First-principles data

According to HSE06, the (001) surface of orthorhombic Pb₂SrF₆ (space group Immm, #71) (12.4 Å slab) has a theoretical band gap E_g of 5.49 eV.
At the HSE06 level, the (101) surface of tetragonal Bi₂SnGa₂ (space group I4/mmm, #139) (11.2 Å slab) shows a theoretical band gap E_g of 0.00 eV.